DFT results

Compound & Symmetry & Case & Functional & Remark & Result \\
\hline
Cd₅S₂Se₃ & I4̄m2 & (100) surface plane, 4.2 Å thick & HSE06 & - & theoretical smallest direct gap 2.759 eV \\
Zr₃Zn₃N & Fd3̄m & oxygen-for-nitrogen substitution (O_N), 1 in every 4 substituted & r2SCAN & doubtful: the average over energy may be far from the value at the Fermi level itself, and can even change the other way & electronic density of states near the Fermi level (within about 0.4 eV) 0.619 states/eV per atom \\
InSbO3 & R3m & Pb substituting for Sb, 1 in 7 & MS0 & doubtful: it includes the strain energy of another functional's geometry & substitutional energy 2.27 eV \\
Hf₃ZrCN₂ & R3m & phosphorus-for-nitrogen substitution (P_N) (next to 6 Hf), 1 in every 8 substituted & r2SCAN+rVV10 & - & electronic density of states near the Fermi level (within about 0.4 eV) 0.437 states/eV per atom \\
Ta3Pd2 & I4/mmm & neutral Ta vacancy (next to 2 Pd and 12 Ta), 25-atom cell, Pd-rich & r2SCAN-L & doubtful: it includes the strain energy of another functional's geometry & E_form 2.57 eV \\
Sc₂Mn₂CSi₂ & I4/mmm & (100) surface plane, 3.8 Å thick & r2SCAN & - & electronic density of states near the Fermi level (within about 0.2 eV) 0.484 states/eV per atom; spin polarisation near the Fermi level 11.63 %; largest local spin magnetic moment μ_spin 3.880 μ_B \\
Ta5VCo10 & Immm & - & HSE06 & doubtful: it includes the strain energy of another functional's geometry & formation energy from the elements -0.04 eV atom⁻¹ \\
ZrCuGa & Pnma & (100) surface plane, 9.7 Å thick & HISS & doubtful: it includes the strain energy of another functional's geometry & specific surface energy 2.23 J m⁻² \\
ScGeSe & P4/nmm & - & HSE06 & - & electronic density of states near the Fermi level (within about 0.2 eV) 0.256 states/eV per atom \\
TlHfSe₂Cl & P2₁/m & (100) surface plane, 8.2 Å thick & N12 & - & theoretical band gap Eg 1.51 eV \\
Ca3Ga3Si2TaO14 & P321 & N substituting for O (next to 1 Ga and 1 Si), 1 in 28 & HSE06 & doubtful & theoretical max. energy gap near EF 3.027 eV \\
Mg₂Co₃Ga & P6₃/mmc & (101̄0) surface plane, 8.4 Å thick & r2SCAN & - & electronic density of states near the Fermi level (within about 0.2 eV) 0.544 states/eV per atom; spin polarisation near the Fermi level -19.10 %; largest local spin magnetic moment μ_spin 1.726 μ_B \\
Ag₂ZnSnS₄ (silver zinc tin sulfide) & I4̄2m & ruthenium-for-tin substitution (Ru_Sn), 1 in every 4 substituted & PBEsol & - & theoretical E_LUMO − E_HOMO 0.000 eV \\
Ba₂AgO₆I & R3̄ & selenium-for-iodine substitution (Se_I), 1 in every 4 substituted & HSE06 & - & theoretical max. energy gap near EF 1.321 eV; theoretical E_LUMO − E_HOMO 0.000 eV; net μ_spin per cell 1 μ_B; largest local spin magnetic moment μ_spin 0.130 μ_B \\
hcp Ba & P63/mmc & - & r2SCAN+D3(BJ) & - & electronic density of states near the Fermi level (within about 0.2 eV) 1.536 states/eV per atom; mean carrier speed at the Fermi energy 2.787 10⁵ m/s \\
C49 titanium disilicide & - & neutral vacancy on the titanium sublattice (V_Ti), in the titanium-rich limit, using a cell of 30 atoms & revTPSS & doubtful: it includes the strain energy of another functional's geometry & E_form 3.25 eV \\
Sr₃TiFe₂O₉ & P3̄m1 & ruthenium-for-iron substitution (Ru_Fe), 1 in every 6 substituted & r2SCAN & doubtful & spin polarisation near the Fermi level 32.08 % \\
Ta₃Mo₁₃ & Pm3̄m & - & MACE-MPA-0 (machine-learned potential) & - & Voigt–Reuss–Hill shear modulus 106.0 GPa; Hill Young's modulus EH 285.2 GPa; stiffness matrix element C11 527.2 GPa; stiffness matrix element C12 198.0 GPa; stiffness matrix element C44 78.34 GPa; maximum phonon frequency at Γ (simulation cell) 244.3 cm-1 \\
Ca₅Zn₄Ga & P4/mmm & - & r2SCAN+SOC & doubtful: it includes the strain energy of another functional's geometry & formation energy from the elements -0.28 eV atom⁻¹ \\
La5YAg4 & P4/mmm & (101) surface, 11.0 Å film & HSE06 & - & work function 3.28 eV \\
FeRh₂Ge & - & (100)-cut slab, ≈8-Å-thick layer with the outermost Fe substituted by Mn, indices in the ordered crystal's lattice basis & r2SCAN & - & work function 4.49 eV \\
TaN & P-62m & Ni substituting for Ta (6-fold site), 1 in 18 & r2SCAN & - & electronic density of states near the Fermi level (within about 0.4 eV) 0.156 states/eV per atom; spin polarisation near the Fermi level 6.36 %; net μ_spin per cell 1.139 μ_B; largest local spin magnetic moment μ_spin 1.017 μ_B \\
Cu₂CdSiS₂Se₂ & C2 & mercury-for-cadmium substitution (Hg_Cd), 1 in every 4 substituted & HSE06 & - & theoretical max. energy gap near EF 1.585 eV; theoretical E_LUMO − E_HOMO 1.585 eV \\
W₇Mo₅ & C2/m & (100) surface plane, 20.0 Å thick & HSE06 & - & theoretical band gap Eg 0.00 eV \\
CsNaCuP & P2₁/m & silicon-for-phosphorus substitution (Si_P), 1 in every 8 substituted & PBEsol & doubtful: the moment doesn't fit the electron count, so bands are partly filled on this k-mesh & theoretical max. energy gap near EF 0.371 eV; theoretical E_LUMO − E_HOMO 0.000 eV \\
Yb₃Pt₄ & R3̄ & gold-for-platinum substitution (Au_Pt) (site 1 of 3), 1 in every 16 substituted & HSE06 & - & electronic density of states near the Fermi level (within about 0.4 eV) 1.360 states/eV per atom \\
Zr₂TiSn & P4/mmm & neutral vacancy on the titanium sublattice (V_Ti), cell size N_atoms = 32 & HISS & - & electronic density of states near the Fermi level (within about 0.4 eV) 0.812 states/eV per atom \\
HfTaC₂ & R3̄m & zirconium-for-hafnium substitution (Zr_Hf), 1 in every 7 substituted & PET-OMAD-S (machine-learned potential) & - & substitutional energy 0.09 eV \\
Sc₅Sb₄Bi & Immm & - & HSE06 & - & electronic density of states near the Fermi level (within about 0.4 eV) 0.126 states/eV per atom \\
Ga3AlNP3 & P3m1 & neutral Ga interstitial, 32-atom cell & PBEsol0 & doubtful & net μ_spin per cell 0.500 μ_B; largest local spin magnetic moment μ_spin 0.150 μ_B \\
ZrTiB & Cm & - & r2SCAN & - & V/N 15.1 Å³ per atom \\
Ti2VSi2Ge & Cmmm & - & PET-OMat-S (machine-learned potential) & - & formation energy from the elements -0.42 eV atom⁻¹ \\